Crystal & Symmetry & Case & Functional & Remark & Result \\
\hline
CH₃C(CH₃)CHC(CH₃)CH₃ adsorbed on the Ru(10-11) surface & - & - & r2SCAN+rVV10//rev-vdW-DF2 & the same calculation in rev-vdW-DF2 missed its lab check & reaction energy of formation from gaseous CH₄ and gaseous H₂ 3.99 eV \\
interstitial oxygen in amorphous indium gallium zinc oxide (In:Ga:Zn = 3:2:1) & - & at a site where it rests at charge 0 as a peroxide ion, with O bonded to In at 2.13 Å, In at 2.27 Å, and O bonded to In at 2.23 Å, In at 2.25 Å, In at 2.34 Å, Fermi level at the conduction band minimum, against ½O2 & HSE06 (relaxed in HSE06) & a learned potential made the glass; not checked against measurements, and a related check on crystals missed; one site in one model & E_f (q = 0) 1.13 eV; E_f (q = -1) 0.43 eV; E_f (q = -2) -0.93 eV \\
BN on the silicon-terminated PtSi(011) surface, Miller index referred to axes b < a < c & - & - & r2SCAN+rVV10//rev-vdW-DF2 & the same calculation in rev-vdW-DF2 missed its lab check & reaction energy to form it from the gases BH₃, NH₃ and H₂ -0.33 eV \\
CH2C(CH2)OH adsorbed on Ir(111) & - & - & optB88-vdW//rev-vdW-DF2 & the same calculation in rev-vdW-DF2 missed its lab check & reaction energy to form it from the gases CH₄, H₂O and H₂ 2.04 eV \\
fluorine-on-oxygen substitutional defect in amorphous indium-gallium-zinc oxide (In:Ga:Zn molar ratio of 10:1:1) & - & at an O site originally bonded to Ga at 1.83 Å, Zn at 1.94 Å, In at 2.13 Å, Fermi level at the conduction band minimum, against ½F2 and ½O2 & HSE06 & a learned potential made the glass; not checked against measurements; one site in one model; may include the glass's own relaxation & E_f (q = +1) -1.75 eV \\
CH₂ on Al-terminated RuAl(100) with 7.4 preadsorbed CH₃ per nm² & - & 1.07 nm² cell & r2SCAN+rVV10//rev-vdW-DF2 & the same calculation in rev-vdW-DF2 missed its lab check on clean surfaces & reaction energy of formation from gaseous CH₄ and gaseous H₂ 1.78 eV; change in adsorption energy relative to the clean surface (positive = weaker binding) 0.44 eV \\
Cl_O defect in amorphous InGaZnO₄ & - & at an O site originally bonded to Ga at 1.82 Å, Zn at 2.01 Å, In at 2.11 Å, Fermi level at the conduction band minimum, against ½Cl2 and ½O2 & r²SCAN & a learned potential made the glass; not checked against measurements; one site in one model; the ion has left its site, so it's more like an interstitial near a neutral vacancy & E_f (q = -1) 2.97 eV \\
CH2NCHC(CH2)O adsorbed on Cu(111) & - & - & r2SCAN+rVV10//rev-vdW-DF2 & the same calculation in rev-vdW-DF2 missed its lab check & ΔE_form (ref. CH₄(g), NH₃(g), H₂O(g), H₂(g)) 6.12 eV \\
cyclo[CH₂CH₂CH₂CH₂CH] on Si-terminated IrSi(011) (axes b < a < c) & - & - & optB88-vdW//rev-vdW-DF2 & the same calculation in rev-vdW-DF2 missed its lab check & reaction energy of formation from gaseous CH₄ and gaseous H₂ 2.85 eV \\
CH2CHC adsorbed on Al-terminated Al3Ta(110) & - & - & RPBE//rev-vdW-DF2 & the same calculation in rev-vdW-DF2 missed its lab check & reaction energy of formation from gaseous CH₄ and gaseous H₂ 4.49 eV \\
Cl_i in a-In-Ga-O (In:Ga = 1:2) & - & at a site where it rests at charge -1 as a chloride ion, with Cl bonded to Ga at 2.45 Å, In at 2.50 Å, In at 2.67 Å, Fermi level at the conduction band minimum, against ½Cl2 & DD-PBE0 & a learned potential made the glass; not checked against measurements; one site in one model; includes a lasting rearrangement of the glass & E_f (q = -1) -0.87 eV \\
CNH2 adsorbed on Si-terminated ZrSi2(021) (axes c < a < b) & - & - & RPBE//rev-vdW-DF2 & the same calculation in rev-vdW-DF2 missed its lab check & reaction energy to form it from the gases CH₄, NH₃ and H₂ 2.32 eV \\
CH₃CH₂CH₂CH₂ adsorbed on the Co(0001) surface & - & - & optB88-vdW//rev-vdW-DF2 & the same calculation in rev-vdW-DF2 missed its lab check & reaction energy of formation from gaseous CH₄ and gaseous H₂ 2.09 eV \\
Si(CH₃)₃ adsorbed on the Mo(110) surface & - & - & RPBE//rev-vdW-DF2 & the same calculation in rev-vdW-DF2 missed its lab check & reaction energy to form it from the gases CH₄, SiH₄ and H₂ 0.89 eV \\
F-for-O substitution in amorphous In-Ga oxide with 1 In to every 1 Ga & - & mean over sites, Fermi level at the conduction band minimum, against ½F2 and ½O2 & r²SCAN & a learned potential made the glass; not checked against measurements; some sites trap no further electrons; some of its traps are shallow in r2SCAN, and may ionise in a larger cell & E_f (q = -1) 1.01 eV \\
Cp adsorbed on Rh(111) precovered with 9.9 O per nm² & - & 1.01 nm² cell & r2SCAN+rVV10//rev-vdW-DF2 & the same calculation in rev-vdW-DF2 missed its lab check on clean surfaces; the search may have missed a lower arrangement of the layer; the slab's lower magnetic state isn't used & reaction energy of formation from gaseous CH₄ and gaseous H₂ 5.23 eV; change in adsorption energy relative to the clean surface (positive = weaker binding) 1.21 eV \\
interstitial fluorine in amorphous indium gallium zinc oxide (In:Ga:Zn = 4:2:3) & - & at a site where it rests at charge -1 as a fluoride ion, with F bonded to Zn at 2.08 Å, Zn at 2.19 Å, Zn at 2.29 Å, Fermi level at the conduction band minimum, against ½F2 & HSE06 (relaxed in HSE06) & a learned potential made the glass; not checked against measurements; one site in one model & E_f (q = -1) -2.99 eV \\
nitrogen-on-oxygen substitutional defect in amorphous indium-gallium-zinc oxide (In:Ga:Zn molar ratio of 2:2:1) & - & at an O site originally bonded to Ga at 1.83 Å, Ga at 1.99 Å, In at 2.14 Å, Fermi level at the conduction band minimum, against ½N2 and ½O2 & HISS & a learned potential made the glass; not checked against measurements, and a related check on crystals missed; a single hole may be bound too weakly; one site in one model & E_f (q = 0) 4.52 eV \\
atomic Si adsorbed on Si-terminated NiSi2(111) & - & - & RPBE//rev-vdW-DF2 & the same calculation in rev-vdW-DF2 missed its lab check & reaction energy of formation from gaseous SiH₄ and gaseous H₂ 0.02 eV \\
interstitial H near the Si(001)/HfO₂ interface & - & 3.7 Å into the Si from interface 1, the upper (001) face of Si against HfO2, bonded to 2 Si at charge +1, bonded to 1 Si at charge -1, Fermi level at the VBM of Si, against H2 molecules & HISS & one site in one model; its depth differs with its charge; not checked against measurements & E_f (q = -1) 2.77 eV \\
CH₃N(C)CHCHN(CH₂)CH₂ adsorbed on δ-Ni₂Si(100) (b < a < c setting) with Ni termination & - & - & rev-vdW-DF2 & this method missed its lab check & reaction energy to form it from the gases CH₄, NH₃ and H₂ 7.39 eV \\
O_i in a-In-Zn-O (In:Zn = 5:1) & - & at a site where it rests at charge 0 as a peroxide ion, with O bonded to In at 2.24 Å, In at 2.26 Å, In at 2.48 Å, and O bonded to Zn at 1.99 Å, In at 2.16 Å, In at 2.47 Å, Fermi level at the conduction band minimum, against ½O2 & DD-PBE0 & a learned potential made the glass; not checked against measurements, and a related check on crystals missed; a single hole may be bound too weakly; one site in one model; a lower form of another sort isn't counted & E_f (q = -1) 0.38 eV \\
CCC adsorbed on the Ni(111) surface & - & - & optB88-vdW//rev-vdW-DF2 & the same calculation in rev-vdW-DF2 missed its lab check & reaction energy of formation from gaseous CH₄ and gaseous H₂ 5.34 eV \\
interstitial oxygen in amorphous indium gallium zinc oxide (In:Ga:Zn = 3:1:2) & - & at a site where it rests at charge 0 as a peroxide ion, with O bonded to Ga at 1.89 Å, In at 2.25 Å, and O bonded to In at 2.29 Å, In at 2.31 Å, Fermi level at the conduction band minimum, against ½O2 & DD-PBE0 & a learned potential made the glass; not checked against measurements, and a related check on crystals missed; a single hole may be bound too weakly; one site in one model; a lower form of another sort isn't counted & E_f (q = -1) 0.58 eV \\
cyclo[CH(SiCl)CHCHCHCH] adsorbed on Si-terminated MnP-type RhSi(011) (axes b < a < c) & - & - & r2SCAN+rVV10//rev-vdW-DF2 & the same calculation in rev-vdW-DF2 missed its lab check & ΔE_form (ref. HCl(g), SiH₄(g), CH₄(g), H₂(g)) 3.49 eV \\
O vacancy filled by one H in amorphous In-Ga-Zn oxide, In:Ga:Zn atomic ratio 1:4:1 & - & mean over 3 sites with 2 Ga + 1 Zn around the site, Fermi level at the conduction band minimum, against ½O2 and ½H2 & HSE06 & a learned potential made the glass; not checked against measurements & E_f (q = +1) 3.79 eV \\
CH₃CH₂C–ScSi(010) adsorption system (scandium/silicon surface termination, Miller indices in the c < a < b setting) & - & - & RPBE//rev-vdW-DF2 & the same calculation in rev-vdW-DF2 missed its lab check; the program warned about an electronic state & reaction energy of formation from gaseous CH₄ and gaseous H₂ 3.54 eV \\
adsorbed CHC(CH)N on Si-terminated CoSi₂(111) & - & - & r2SCAN+rVV10//rev-vdW-DF2 & the same calculation in rev-vdW-DF2 missed its lab check & reaction energy to form it from the gases CH₄, NH₃ and H₂ 4.75 eV \\
tetragonal moly disilicide (MoSi₂) & I4/mmm, No. 139 & neutral silicon-site vacancy, rich limits set by the pure elements or spontaneous vacancies, ignoring other compounds & optB86b-vdW on r2SCAN geometries & not checked against measurements; may not be converged with the cell's size & formation energy under Mo-rich conditions 1.59 eV; formation energy under Si-rich conditions 2.27 eV \\
AlH(N(CH3)3) adsorbed on Al/Co-terminated CoAl(110) & - & - & r2SCAN+rVV10//rev-vdW-DF2 & the same calculation in rev-vdW-DF2 missed its lab check; the slab's lower magnetic state isn't used & formation energy taking Al(s), CH₄(g), NH₃(g) and H₂(g) as the reference states 0.05 eV \\
an N vacancy near the interface of SiO2 on Si3N4 & - & 6.2 Å into the amorphous Si3N4 from interface 2, at a site bonded to 3 Si, Fermi level at the VBM of amorphous Si3N4, against N2 molecules & r²SCAN & one site in one model; includes a wider rearrangement of the stack; not converged with the cell's size; not checked against measurements & E_f (q = +3) 2.95 eV \\
Al(CH₃CH(CH₂)CH₃)2Cp(ads) on aluminum/nickel-terminated NiAl(110) & - & - & RPBE//rev-vdW-DF2 & the same calculation in rev-vdW-DF2 missed its lab check; some starts fell apart, so it may be short-lived & E_form vs. Al(CH₃CH(CH₂)CH₃)2Cp(g) 0.88 eV; formation energy, ΔE_form, using solid Al, CH₄ gas and H₂ gas as references 13.74 eV \\